Simulation summary

formula & case & theory & remark & adsorption energy (negative if bound) [eV] \\
\hline
H$_{2}$ adsorbed on the hydroxylated (-111) surface of monoclinic HfO$_{2}$ carrying 2.3 terminal OH, 2.3 bridging OH and 2.3 H$_{2}$O per nm² & associative (non-dissociative) adsorption at 0.76 nm⁻² & RPBE-D3//r²SCAN+rVV10 & not checked against measurements & -0.10 \\